Crystal; Symmetry; Case; Functional; Remark; Result; experimental value
P-3m1 MgCl₂(0001)/P6₃/mmc GaS(0001) interface; -; -; r2SCAN+rVV10; -; "work of separation (WoS) 0.223 J/m^2; shortest film–substrate distance 3.75 angstrom; interfacial dipole -0.0273 eV"; -
Al5 O9 Ti1; P-1; no spin; r2SCAN; -; ΔEf -3.3 eV/atom; -
Fm-3m KF(100)/Fm-3m MgO(100) interface; -; -; r2SCAN+rVV10; -; "work of separation (WoS) 0.329 J/m^2; shortest film–substrate distance 2.15 angstrom; interfacial dipole -1.43 eV"; -
Cmcm CaTi₂O₄(001)/P-4m2 Si₃Ge(210) [diamond structure (310)] interface; -; -; r2SCAN+rVV10; -; "shortest film–substrate distance 1.79 angstrom; interfacial dipole -1.97 eV"; -
Cmcm CaSO₄(100) on top of I4₁/amd TbVO₄(100); -; -; r2SCAN+rVV10 with HSE06 band edges; 4f levels left out; "valence band step from TbVO₄ to CaSO₄ -0.291 eV; conduction band step from TbVO₄ to CaSO₄ 3.47 eV"; -
F-43m CuBr(100)/P2₁/c ZnAs₂(100) interface; -; -; r2SCAN+rVV10; -; "work of separation (WoS) 0.541 J/m^2; shortest film–substrate distance 2.31 angstrom; interfacial dipole 0.733 eV"; -
C1 Lu1 Si1 Tc2; Cmcm; partner: GaN(10-10); r2SCAN+rVV10; -; "work of adhesion to the GaN(10−10) surface from r2SCAN with the rVV10 van der Waals correction 2.48 J/m^2; wetting ratio with the (10−10) surface of GaN calculated using r2SCAN with rVV10 nonlocal correlation 0.51"; -
Fm-3m TiN(100)/P6₃/mmc V₂AlC(0001) interface, coincidence cell 2; -; -; r2SCAN+rVV10; -; "work of separation (WoS) 3.07 J/m^2; shortest film–substrate distance 2.07 angstrom; ΔΦ (TiN relative to V₂AlC) -2.08 eV"; -
Bi1 Ga1 Ge6 O16; Pmmn; -; r2SCAN; -; volume 10 Å³/atom; -
D022 Ni₃Al; -; -; r2SCAN; -; "density 7.65 g cm⁻³; E_compound − E_competing phases 52 meV atom⁻¹; E_coh per atom 4.76 eV/atom; density of states at the Fermi level 1.25 per eV per atom"; "Ni3Al (L1_2, Pm-3m): cohesive energy 4.62 eV per atom; Ni3Al (Pm-3m): density 7.5 g/cm³"
P4₂/mnm SnO₂(110) on top of P4₂/mnm GeO₂(100); -; -; r2SCAN+rVV10 with HSE06 band edges; -; "valence band step from GeO₂ to SnO₂ 0.0381 eV; conduction band step from GeO₂ to SnO₂ -0.859 eV"; -
Pm-3m BaSnO₃(110)/P2/c ScNbO₄(110) interface, coincidence cell 2; -; -; r2SCAN+rVV10; -; "work of separation (WoS) 1.80 J/m^2; shortest film–substrate distance 1.90 angstrom; interfacial dipole -0.402 eV"; -